r2SCAN run on amorphous InGaZnO4 (cooled at 270 K/ps), Zn atom (bonded to 6 O; 2.37 Å from the defect) at interstitial H (charge +1; as a hydroxyl; nearest metals Zn at 2.4 Å, Zn at 2.5 Å, Ga at 2.6 Å, In at 2.8 Å and Zn at 2.8 Å) (remark: not checked against measurements; a learned potential made the glass; includes a lasting rearrangement of the glass; without the cell's charged background, about 0.2 eV higher per unit of positive charge; with the core hole its sign may differ) finished: initial-state ΔBE(Zn 1s) vs. the Zn mean in the defect-free film = -0.17 eV, Zn 1s binding energy shift in the initial-state approximation, relative to the same atom without the defect = 0.01 eV